Task: estimate the B2GP-PLYP-D3(BJ)//ωB97X-D3(BJ) result for gaseous ReF5 (name: rhenium pentafluoride) (remark: the singlet is spin-contaminated, so the true gap is probably about twice this).
Answer: ΔE<sub>elec</sub>(singlet − triplet) 0.39 eV

Task: estimate the B2GP-PLYP-D3(BJ)//ωB97X-D3(BJ) result for gaseous RhMe (name: methylrhodium) (remark: the singlet is spin-contaminated, so the true gap may differ much; a ground state's spin is unsure).
Answer: ΔE<sub>elec</sub>(singlet − triplet) 0.23 eV

Q: What does ωB97M-V//ωB97X-D3(BJ) give for gaseous RhO3⁺ (triplet, cation of: rhodium trioxide) (remark: the singlet is spin-contaminated, so the true gap may differ much; a ground state's spin is unsure; spin-contaminated)?
A: The ΔE<sub>elec</sub>(singlet − triplet) is 0.13 eV.

Q: What does ωB97M-V//ωB97X-D3(BJ) give for gaseous MoH2F3⁺ (triplet, rearranged, cation of: trifluorodihydridomolybdenum) (remark: the singlet is spin-contaminated, so the true gap is probably about twice this)?
A: The ΔE<sub>elec</sub>(singlet − triplet) is 0.33 eV.

Task: estimate the ωB97M-V//ωB97X-D3(BJ) result for gaseous Ru(C6H6) (name: (benzene)ruthenium) (remark: the singlet is spin-contaminated, so the true gap is probably about twice this).
Answer: ΔE<sub>elec</sub>(singlet − triplet) 0.32 eV

Task: estimate the ωB97M-V//ωB97X-D3(BJ) result for gaseous CoCp(CO) (name: carbonyl(cyclopentadienyl)cobalt) (remark: the singlet is spin-contaminated, so the true gap is probably about twice this).
Answer: ΔE<sub>elec</sub>(singlet − triplet) 0.57 eV

Q: What does ωB97M-V//ωB97X-D3(BJ) give for gaseous WCl2(NH2)⁺ (triplet, cation of: amidodichlorotungsten) (remark: the singlet is spin-contaminated, so the true gap may differ much; a ground state's spin is unsure)?
A: The ΔE<sub>elec</sub>(singlet − triplet) is 0.05 eV.

Q: What does B2GP-PLYP-D3(BJ)//ωB97X-D3(BJ) give for gaseous RuH2 (name: ruthenium dihydride) (remark: the singlet is spin-contaminated, so the true gap is probably about twice this)?
A: The ΔE<sub>elec</sub>(singlet − triplet) is 0.36 eV.

Task: estimate the ωB97M-V//ωB97X-D3(BJ) result for gaseous Mo(NtBu)2 (name: bis(tert-butylimido)molybdenum) (remark: the singlet is spin-contaminated, so the true gap may differ much; a ground state's spin is unsure).
Answer: ΔE<sub>elec</sub>(singlet − triplet) 0.03 eV

Task: estimate the B2GP-PLYP-D3(BJ)//ωB97X-D3(BJ) result for gaseous Mo(CO)(PF3) (name: carbonyl(trifluorophosphine)molybdenum) (remark: the singlet is spin-contaminated, so the true gap may differ much; a ground state's spin is unsure).
Answer: ΔE<sub>elec</sub>(singlet − triplet) 0.09 eV

Task: estimate the PBE0-D3(BJ)//ωB97X-D3(BJ) result for gaseous W(O)H⁻ (triplet, anion of: hydridooxotungsten) (remark: the singlet is spin-contaminated, so the true gap is probably about twice this).
Answer: ΔE<sub>elec</sub>(singlet − triplet) 0.24 eV

Task: estimate the PBE0-D3(BJ)//ωB97X-D3(BJ) result for gaseous Te(CF3)⁺ (triplet, cation of: (trifluoromethyl)tellurium) (remark: the singlet is spin-contaminated, so the true gap is probably about twice this).
Answer: ΔE<sub>elec</sub>(singlet − triplet) 0.38 eV

Q: What does B2GP-PLYP-D3(BJ)//ωB97X-D3(BJ) give for gaseous Ga(OH2)⁻ (triplet, in loosely held pieces, anion of: aquagallium) (remark: the singlet is spin-contaminated, so the true gap is probably about twice this)?
A: The ΔE<sub>elec</sub>(singlet − triplet) is 0.16 eV.

Task: estimate the PBE0-D3(BJ)//ωB97X-D3(BJ) result for gaseous TaF2⁺ (triplet, cation of: tantalum difluoride) (remark: the singlet is spin-contaminated, so the true gap is probably about twice this).
Answer: ΔE<sub>elec</sub>(singlet − triplet) 0.23 eV

Task: estimate the ωB97M-V//ωB97X-D3(BJ) result for gaseous SiF⁻ (triplet, anion of: fluorosilylidyne radical) (remark: the singlet is spin-contaminated, so the true gap is probably about twice this).
Answer: ΔE<sub>elec</sub>(singlet − triplet) 0.25 eV

Q: What does B2GP-PLYP-D3(BJ)//ωB97X-D3(BJ) give for gaseous MoCl3(OiPr) (name: trichloro(isopropoxo)molybdenum) (remark: the singlet is spin-contaminated, so the true gap is probably about twice this)?
A: The ΔE<sub>elec</sub>(singlet − triplet) is 0.35 eV.

Q: What does B2GP-PLYP-D3(BJ)//ωB97X-D3(BJ) give for gaseous NbF2⁻ (triplet, anion of: niobium difluoride) (remark: the singlet is spin-contaminated, so the true gap is probably about twice this)?
A: The ΔE<sub>elec</sub>(singlet − triplet) is 0.23 eV.

Task: estimate the PBE0-D3(BJ)//ωB97X-D3(BJ) result for gaseous MoOCl(OEt) (name: chloro(ethoxo)oxomolybdenum) (remark: the singlet is spin-contaminated, so the true gap may differ much).
Answer: ΔE<sub>elec</sub>(singlet − triplet) 0.23 eV

Q: What does r2SCAN-D4//ωB97X-D3(BJ) give for gaseous Mo(EtCp)(NO) (name: (ethylcyclopentadienyl)(nitrosyl)molybdenum) (remark: a ground state's spin is unsure)?
A: The ΔE<sub>elec</sub>(singlet − triplet) is 0.09 eV and the electronic energy of the quintet relative to the triplet is 0.48 eV.

Task: estimate the B2GP-PLYP-D3(BJ)//ωB97X-D3(BJ) result for gaseous Ru(dmpd)⁻ (triplet, anion of: (2,4-dimethylpentadienyl)ruthenium) (remark: the singlet is spin-contaminated, so the true gap is probably about twice this).
Answer: ΔE<sub>elec</sub>(singlet − triplet) 0.59 eV

Q: What does B2GP-PLYP-D3(BJ)//ωB97X-D3(BJ) give for gaseous TiCl(OMe) (name: chloro(methoxo)titanium) (remark: the singlet is spin-contaminated, so the true gap is probably about twice this)?
A: The ΔE<sub>elec</sub>(singlet − triplet) is 0.42 eV.

Q: What does PBE0-D3(BJ)//ωB97X-D3(BJ) give for gaseous Si(NH3) (name: amminesilicon) (remark: the singlet is spin-contaminated, so the true gap is probably about twice this)?
A: The ΔE<sub>elec</sub>(singlet − triplet) is 0.25 eV.

Q: What does PBE0-D3(BJ)//ωB97X-D3(BJ) give for gaseous ScCp (name: (cyclopentadienyl)scandium) (remark: the singlet is spin-contaminated, so the true gap is probably about twice this)?
A: The ΔE<sub>elec</sub>(singlet − triplet) is 0.22 eV.

Task: estimate the ωB97M-V//ωB97X-D3(BJ) result for gaseous Si(NiPr2)⁻ (triplet, anion of: (diisopropylamido)silicon) (remark: the singlet is spin-contaminated, so the true gap may differ much; a ground state's spin is unsure; more diffuse functions might bind the anion more).
Answer: ΔE<sub>elec</sub>(singlet − triplet) 0.00 eV

Task: estimate the B2GP-PLYP-D3(BJ)//ωB97X-D3(BJ) result for gaseous NiCl2(AsH3) (name: (arsine)dichloronickel) (remark: the singlet is spin-contaminated, so the true gap may differ much).
Answer: ΔE<sub>elec</sub>(singlet − triplet) 0.50 eV

Q: What does ωB97M-V//ωB97X-D3(BJ) give for gaseous B(SiH3)2⁻ (triplet, anion of: bis(silyl)boron) (remark: the singlet is spin-contaminated, so the true gap is probably about twice this)?
A: The ΔE<sub>elec</sub>(singlet − triplet) is 0.41 eV.

Q: What does PBE0-D3(BJ)//ωB97X-D3(BJ) give for gaseous PtOF2 (name: difluorooxoplatinum) (remark: the singlet is spin-contaminated, so the true gap is probably about twice this)?
A: The ΔE<sub>elec</sub>(singlet − triplet) is 0.11 eV.

Task: estimate the B2GP-PLYP-D3(BJ)//ωB97X-D3(BJ) result for gaseous Mo(PF3)2 (name: bis(trifluorophosphine)molybdenum) (remark: a ground state's spin is unsure).
Answer: ΔE<sub>elec</sub>(singlet − triplet) 0.05 eV

Q: What does ωB97M-V//ωB97X-D3(BJ) give for gaseous IrBr (name: iridium monobromide) (remark: the singlet is spin-contaminated, so the true gap is probably about twice this)?
A: The ΔE<sub>elec</sub>(singlet − triplet) is 0.36 eV.

Task: estimate the PBE0-D3(BJ)//ωB97X-D3(BJ) result for gaseous FeI(CO)3⁻ (triplet, anion of: tricarbonyliodoiron) (remark: the singlet is spin-contaminated, so the true gap is probably about twice this; a ground state's spin is unsure).
Answer: ΔE<sub>elec</sub>(singlet − triplet) 0.50 eV

Task: estimate the r2SCAN-D4//ωB97X-D3(BJ) result for gaseous TiCpBr (name: bromo(cyclopentadienyl)titanium) (remark: the singlet is spin-contaminated, so the true gap is probably about twice this).
Answer: ΔE<sub>elec</sub>(singlet − triplet) 0.37 eV

Q: What does B2GP-PLYP-D3(BJ)//ωB97X-D3(BJ) give for gaseous TiF(NMe2) (name: (dimethylamido)fluorotitanium) (remark: the singlet is spin-contaminated, so the true gap is probably about twice this)?
A: The ΔE<sub>elec</sub>(singlet − triplet) is 0.39 eV.